HSE06 ΔSCF on r2SCAN geometries run on a-InGaZnO4 cooled at a rate of 3 × 10¹² K/s, In atom (with a share of the trapped electrons; neighbours O at 2.13, 2.14, 2.16, 2.32 and 2.38 Å; nearest metal In at 2.95 Å; 2.51 Å from the defect) at interstitial H (charge -1; as a hydroxyl; nearest metals In at 2.5 Å, Zn at 2.6 Å, In at 2.6 Å, Ga at 2.8 Å and Zn at 2.8 Å) (remark: not checked against measurements; a learned potential made the glass; it may ionize in a larger cell; metals trap two of the electrons, and in HSE06 such forms are almost never as stable as charge +1; without the cell's charged background, about 0.2 eV higher per unit of positive charge) finished: In 3d core-level binding energy shift relative to the In average in the defect-free film = -0.36 eV